Computed values

Calculations on an ordered monolayer of the thiol C11H22S (R-SH → RS* + H*, R = undec-10-enyl, H* on a surface anion) on uncoated AlN(10-10) substrate (Γ = 2.59 molecules nm⁻², 2/cell) with r²SCAN+rVV10 on rev-vdW-DF2 geometries (remark: this kind of calculation missed its lab check; such changes were mostly too negative) yield a change in work function on coating (the step in the vacuum level, with no band bending) of -0.54 eV.
Calculations on an ordered monolayer of the sulfonic acid C12H26O3S (R-SO3H → RSO3* + H*, R = dodecyl, H* on a surface anion) on pristine (110) surface of rutile GeO2 (Γ = 3.74 molecules nm⁻², 2/cell) with rev-vdW-DF2 (remark: this kind of calculation missed its lab check; sensitive to the slab's thickness; such changes were mostly too negative) yield a change in work function on coating (the step in the vacuum level, with no band bending) of -1.98 eV.
Calculations on an ordered monolayer of the amine C6H7N (R-NH2 → RNH2*, R = phenyl) on uncovered β-Ga2O3 (010) surface (Γ = 4.37 molecules nm⁻², 3/cell) with BEEF-vdW on rev-vdW-DF2 geometries (remark: this kind of calculation missed its lab check; such changes were mostly too negative) yield a change in work function on coating (the step in the vacuum level, with no band bending) of -2.15 eV.
With BEEF-vdW on rev-vdW-DF2 geometries, we obtain for an ordered monolayer of the alcohol C12H26O (R-OH → RO* + ½ H2, R = dodecyl) on bare Rh(111) (5.36 molecules per nm², 1 per cell) (remark: this kind of calculation missed its lab check; such changes were mostly too negative) a change in work function on coating of -1.46 eV.
Calculations on an ordered monolayer of the carboxylic acid C9H18O2 (R-COOH → RCOO* + ½ H2, R = octyl) on adsorbate-free Al(111) surface (Γ = 4.84 molecules nm⁻², 1/cell) with BEEF-vdW on rev-vdW-DF2 geometries (remark: this kind of calculation missed its lab check; such changes were mostly too negative; a thicker slab binds a little more weakly) yield a change in work function on coating of -1.84 eV.
With rev-vdW-DF2, we obtain for an ordered monolayer of the phosphonic acid C11H25O4P (R-PO(OH)2 → RPO3H* + H*, R = 11-hydroxyundecyl, H* on a surface anion) on bare wurtzite ZnO(10-10) (2.39 molecules per nm², 2 per cell) (remark: this kind of calculation missed its lab check; such changes were mostly too negative; protons moved, so the layer isn't quite the equation's product) a change in work function on coating (the step in the vacuum level, with no band bending) of 0.25 eV.
With optB88-vdW on rev-vdW-DF2 geometries, we obtain for an ordered monolayer of the thiol C2H6S (R-SH → RS* + ½ H2, R = ethyl) on uncoated RuAl(110) substrate (Γ = 3.19 molecules nm⁻², 2/cell) (remark: this kind of calculation missed its lab check; r2SCAN+rVV10's magnetism here may be an artefact; such changes were mostly too negative; noisy by about 0.05 eV) a change in work function on coating of -1.04 eV.
With BEEF-vdW on rev-vdW-DF2 geometries, we obtain for an ordered monolayer of the carboxylic acid C12H22O2 (R-COOH → RCOO* + H*, R = undec-10-enyl, H* on a surface anion) on uncoated GaN(10-10) substrate (Γ = 4.06 molecules nm⁻², 2/cell) (remark: this kind of calculation missed its lab check; such changes were mostly too negative) a change in work function on coating (the step in the vacuum level, with no band bending) of -0.59 eV.
Calculations on an ordered monolayer of C6H6O (R-OH → RO* + H*, R = phenyl, H* on a surface anion) on uncoated RuO2(110) substrate (Γ = 3.4 molecules nm⁻², 2/cell) with optB88-vdW on rev-vdW-DF2 geometries (remark: this kind of calculation missed its lab check; r2SCAN+rVV10's magnetism here may be an artefact; such changes were mostly too negative; noisy by about 0.05 eV; without spin, though the layer may be magnetic) yield a change in work function on coating of -0.86 eV.
Calculations on an ordered monolayer of the phosphonic acid C2H7O3P (R-PO(OH)2 → RPO3H* + ½ H2, R = ethyl) on bare Cu(100) (4.51 molecules per nm², 2 per cell) with rev-vdW-DF2 (remark: this kind of calculation missed its lab check; such changes were mostly too negative) yield a change in work function on coating of -0.98 eV.
With BEEF-vdW on rev-vdW-DF2 geometries, we obtain for an ordered monolayer of the thiol C10H5F17S (R-SH → RS* + H*, R = 1H,1H,2H,2H-perfluorodecyl, H* on a surface anion) on bare rutile SnO2(110) (3.11 molecules per nm², 2 per cell) (remark: this kind of calculation missed its lab check; sensitive to the slab's thickness; such changes were mostly too negative) a change in work function on coating (the step in the vacuum level, with no band bending) of -0.14 eV.
With BEEF-vdW on rev-vdW-DF2 geometries, we obtain for an ordered monolayer of the carboxylic acid C12H24O3 (R-COOH → RCOO* + ½ H2, R = 11-hydroxyundecyl) on adsorbate-free Ir(111) surface (Γ = 4.49 molecules nm⁻², 2/cell) (remark: this kind of calculation missed its lab check; such changes were mostly too negative) a change in work function on coating of -2.14 eV.
With rev-vdW-DF2, we obtain for an ordered monolayer of the amine C4H11N (R-NH2 → RNH2*, R = butyl) on bare WC(0001), ending in W (4.55 molecules per nm², 1 per cell) (remark: this kind of calculation missed its lab check; such changes were mostly too negative) a change in work function on coating of -2.76 eV.